Computed values

| compound | space group | system | functional | formation enthalpy [eV/atom] |
|---|---|---|---|---|
| B2AsP | I-42d | - | HSE06+D3 | -0.34 |
| B2 TmIr | - | ISPIN = 1 | r²SCAN | -1.03 |
| KRu2P2 | I4/mmm | - | r²SCAN | -0.74 |
| BaCd18Zn17Se36 | I-4 | - | HSEsol | -0.80 |
| CuP3 | I-42d | - | HSEsol | -0.10 |
| PaBeAl3C4 | Cm | - | r²SCAN | -0.21 |
| Pr6Dy9H4O15F11 | Cm | - | r²SCAN | -3.69 |
| YMgAl | P-62m | - | r²SCAN | -0.36 |